DFT results

Q: What does r2SCAN+rVV10 give for KSnCl3 [R3c, no. 161]?
A: The occupied Cl 3p band centre relative to the VBM is -2.34 eV.

Q: What does r2SCAN meta-GGA give for K4O(NO2)2 [Ccce, no. 68]?
A: The mean atomic volume is 18.9 Å³/atom.

Task: estimate the r2SCAN meta-GGA result for RbKCdPb [Ama2, no. 40].
Answer: electron effective mass for density of states calculations 0.80 m_0, 300 K effective density of conduction-band states N_C 1.8e+19 cm^-3, energy difference between the first and second conduction bands 0.19 eV, effective mass (holes) 0.89 m_0, hole density-of-states effective mass 1.1 m_0 and effective valence band density of states (300 K) 2.8e+19 cm^-3

Q: What does r2SCAN meta-GGA give for ErNiBC [P4/nmm]?
A: The stiffness matrix element C11 is 310 GPa, the stiffness matrix element C12 is 111 GPa, the stiffness matrix element C13 is 112 GPa, the stiffness matrix element C33 is 301 GPa, the stiffness matrix element C44 is 82.2 GPa and the stiffness matrix element C66 is 148 GPa.